Calculated properties

monoclinic Ga2O3, Cd-for-Ga substitution (Cd_Ga), defect charge 0, S = 1/2, Ga position (6 × O, d_avg = 2.00 Å), ~C1 point symmetry; HSE06; total cadmium spin population 0.10 electrons; total gallium spin population -0.02 electrons; total oxygen spin population 0.92 electrons
antiferrodistortive SrTiO3, Cd-for-Ti substitution (Cd_Ti), charge state -1, total spin 1/2, approximate point group C1; PBEsol on HSE06 geometries (remark: this charge is never the stable one; some of the distortion may be the host's own); total cadmium spin population 0.04 electrons; total oxygen spin population 0.98 electrons; total strontium spin population 0.00 electrons; total titanium spin population -0.03 electrons